DFT results

At the HSE06 level, a neutral Zr vacancy (next to 6 Al, 7 Au and 1 Ni) in Zr2NiAu3Al2 in P3m1 (32-atom cell) shows a density of states within about 0.4 eV of the Fermi level of 0.343 states/eV per atom.
According to PBEsol, SrPd3Cu2 in P6/mmm has a density of states within about 0.4 eV of the Fermi level of 0.517 states/eV per atom.
According to HSE06, nitrogen substituting for oxygen (3-fold site) in fergusonite-type europium tantalate (1 out of 16) has a density of states within about 0.4 eV of the Fermi level of 0.000 states/eV per atom, a net spin moment of the cell of 23 μB and a largest spin moment on one atom of 5.976 μB.
At the HSE06 level, a neutral aluminum-site vacancy in Zr₆FeAl₂ in P6̄2m, #189 (27 atoms per supercell) shows a density of states within about 0.4 eV of the Fermi level of 0.834 states/eV per atom.